Calculated properties

| Compound | Symmetry | System | Functional | Remark | Result |
|---|---|---|---|---|---|
| Pt | Fm-3m | cleavage on the (311) plane, cut between atomic planes 1.19 Å apart | r2SCAN | a lower, probably false magnetic state was set aside | rigid decohesion energy at an opening of 1.05 Å 2.345 J/m^2; rigid decohesion energy at an opening of 1.4 Å 3.007 J/m^2; rigid decohesion energy at an opening of 1.9 Å 3.640 J/m^2; rigid decohesion energy at an opening of 2.6 Å 4.089 J/m^2; rigid decohesion energy at an opening of 3.6 Å 4.301 J/m^2; unrelaxed W$_{sep}$ at large separation 4.356 J/m^2 |
| reaction H$_{2}$* + Cl* → HCl* + H* on Al/Co-terminated CoAl(110) precovered with 7.7 Cl per nm² | - | 0.91 nm² cell | optB88-vdW//rev-vdW-DF2 | the same calculation in rev-vdW-DF2 missed its lab check on clean surfaces' barriers; DFT didn't follow the whole path; the clean surface's value is doubtful; it binds differently on the clean surface | coverage-induced shift of the transition-state energy from its clean-surface value, both relative to the gas phase -0.01 eV |